Simulation summary

* Y2CI2 (space group R-3m): r2SCAN+rVV10 energy cost of exfoliation per unit area (ΔE_exf) 16.1 meV Å⁻²
* ZnF₂ (space group P3₁21): PBE net magnetization 0.0 μB/atom
* ScBO₃ (space group R3̄c): PBE formation enthalpy -2.2 eV per atom
* Na₅Sn₆ (space group P1): r2SCAN atomic volume 31 A^3/atom
* B2 ScCd (space group Pm-3m): PBE atomic volume 22 A^3/atom
* CuZn2GaTe4 (space group I-42m): r2SCANh atomic volume 28 A^3/atom
* Na2BaSi2N4 (space group C2): HSE06 calculated band gap 3.2 eV
* SbAsTe₃ (space group P1): r2SCAN+rVV10 crystal density 5.93 g/cm3, E_coh 2.66 eV per atom
* NaBC (space group P6₃/mmc): r2SCAN ε∞ 7.79
* NbKr2Br5 (space group P-1), no spin: r2SCAN+rVV10 formation enthalpy -0.8 eV per atom
* CdCrF6 (space group R-3): PBE net magnetization 0.2 μB/atom
* Na₂MgMnO₄ (space group P2/m): r2SCAN+U formation enthalpy -2.2 eV per atom
* LiCrS₂ (space group P3̄m1): PBE crystal density 3.27 g/cm3, energy relative to the most stable decomposition products -59 meV per atom, E_coh 3.99 eV per atom [experiment: density 3.26 g/cm³ (ordered NiAs type, X-ray density, X-ray diffraction)]
* NaGd₃N₂F₄ (space group P3̄m1): PBE calculated direct band gap 1.66 eV
* Co₃OF₄ (space group Imm2): r2SCAN+U atomic volume 11 A^3/atom
* Mn₇V₂O₁₀ (space group P1̄): PBE+U atomic volume 12 A^3/atom
* Na₂LiScO₂(N₃)₂ (space group C2/m), compare: mixture: LDA calculated LDA band gap 3.19 eV
* RbAgPd₂F₆ (space group Pmn2₁): r2SCAN maximum local magnetic moment 1.26 Bohr magnetons, magnetization 0.00 T, ferromagnetic stabilization energy relative to the lowest competing magnetic order -247 meV per magnetic atom
* RhAsP (space group P2₁/c): r2SCAN atomic volume 16 A^3/atom
* Tl₂WCl₆ (space group P4/mnc): r2SCAN+U+rVV10 maximum local magnetic moment 1.24 Bohr magnetons, magnetization 0.00 T, ferromagnetic stabilization energy relative to the lowest competing magnetic order -6 meV per magnetic atom
* Cs₂YI₂Cl₄ (space group I4/mmm): r2SCAN+rVV10 formation enthalpy -2.0 eV per atom
* WNiIr (space group P2₁/m), compare: mixture: RPBE DFT-RPBE band gap energy Eg 0.00 eV
* La₂Mn₂O₂S₃ (space group I4̄m2), transition: Néel: r2SCAN fit to orders, Monte Carlo Néel temperature TN from a fit to the energies of magnetic orderings 177 K
* GdIrIn (space group P6̄2m): r2SCAN modulus of rigidity 37 GPa, Young modulus 100 GPa